Calculated properties

RPBE run on Ca2CuO2Br2 (I4/mmm), sheet, 3 layers finished: D(E) averaged from about 0.2 eV below to about 0.2 eV above EF = 0.124 states/eV per atom
DFT-PBE run on calcite-type VBO3 (R-3c) finished: D(E) averaged from about 0.4 eV below to about 0.4 eV above EF = 0.421 states/eV per atom, spin polarization near the Fermi level = 100 %, highest spin moment of any atom = 1.891 μ_B
PET-OMat-S (machine-learned potential) run on ordered MnSi0.5Ge0.5 (P21), (100) surface, film thickness 13.7 Å finished: surface energy γ = 1.45 J/m2
DFT-PBE run on Li4SeS (P4/mmm) finished: static relative permittivity = 8.1
DFT-r2SCAN run on CuGaGe2O6 (R3) finished: D(E) averaged from about 0.4 eV below to about 0.4 eV above EF = 0.086 states/eV per atom
DFT-PBEsol run on AlBN2 (P3m1), neutral N vacancy (V_N) (next to 1 B), biaxially strained by -1% in the (0001) plane, cell of 36 atoms finished: calculated largest energy gap near the Fermi level = 2.598 eV, calculated gap between the highest occupied and lowest unoccupied levels = 0.505 eV
DFT-PBEsol run on Ge3C (P63mc), (10-10) surface, 15.6 Å film finished: D(E) averaged from about 0.2 eV below to about 0.2 eV above EF = 0.186 states/eV per atom
HSE06@PBE run on O5Ta2 (Pmmn), (100) surface, film thickness 9.7 Å finished: calculated band gap = 4.17 eV [observed: bulk O5Ta2 (orthorhombic): band gap = 4.1 eV]